DFT results

Task: estimate the r²SCAN+U result for Li6CoO4 (P42/nmc).
Answer: average partial charge on lithium by Bader partitioning 0.87 e, average partial charge on cobalt by Bader partitioning 1.20 e and average partial charge on oxygen by Bader partitioning -1.61 e

Task: estimate the r2SCAN result for Fe3Hf5 (P4/mmm, No. 123).
Answer: ratio of absorption cross-section to particle volume for a small sphere suspended in water at wavelengths of 400 to 700 nm 13 μm²/μm³ and ratio of absorption cross-section to particle volume for a small sphere suspended in water at wavelengths of 700 to 1350 nm 4.5 μm²/μm³

Task: estimate the r²SCAN+rVV10 result for C18H13F3INO2 (P-1, No. 2).
Answer: number of electrons in occupied 2p states per C atom 2.6, barycentre of the filled part of the C 2p band referenced to the valence band edge Ev -5.22 eV, number of electrons in occupied 1s states per H atom 0.7, barycentre of the filled part of the H 1s band referenced to the valence band edge Ev -5.66 eV, number of electrons in occupied 2p states per O atom 4.1 and barycentre of the filled part of the O 2p band referenced to the valence band edge Ev -4.63 eV

Q: What does r2SCAN give for AlRhLa (Pnma, No. 62)?
A: The formation enthalpy is -0.8 eV/atom.